Simulation summary

Compound & Space group & Functional & Remark & Net moment [μB per atom] & experiment \\
\hline
LiCoP & P4/nmm, no. 129 & r²SCAN & the magnetic order is undecided & 0.15 & - \\
Ni6InTe2 & I4mm & r²SCAN & the magnetic order is undecided & 0.00 & - \\
MgRuGa$_{2}$ & P2$_{1}$/c, no. 14 & r²SCAN & - & 0.00 & - \\
In$_{3}$TaO$_{7}$ & C222$_{1}$, no. 20 & r²SCAN & - & 0.00 & - \\
Mg6NiFeO8 & I4/mmm & r2SCAN+U & - & 0.12 & - \\
WSeS & C2/m & r2SCAN+rVV10 & - & 0.00 & - \\
K$_{2}$Ba$_{4}$O$_{5}$ & R-3m, no. 166 & r2SCAN+rVV10 & - & 0.00 & - \\
Ba$_{2}$PbUO$_{6}$ & P2$_{1}$/c, no. 14 & r²SCAN & - & 0.00 & - \\
Ba$_{3}$SrO$_{4}$ & R-3m, no. 166 & r²SCAN & - & 0.00 & - \\
MgIn2S4 & Pnma & r²SCAN & - & 0.00 & - \\
K$_{2}$TeSe$_{3}$ & P2$_{1}$3, no. 198 & r2SCAN+rVV10 & - & 0.00 & - \\
TbNiGe & I4$_{1}$md, no. 109 & r²SCAN & 4f moments left out & 0.00 & - \\
HfWSe4Cl2 & C2 & r2SCAN+rVV10 & - & 0.00 & - \\
Y$_{2}$Rh$_{6}$B & Fm-3m, no. 225 & r²SCAN & - & 0.00 & - \\
Ni$_{2}$Pt & Immm, no. 71 & r²SCAN & - & 0.68 & - \\
Ni$_{3}$Pt & P2/m, no. 10 & r²SCAN & - & 0.69 & Ni0.75Pt0.25 (alloy): saturation moment per atom 0.44 μB \\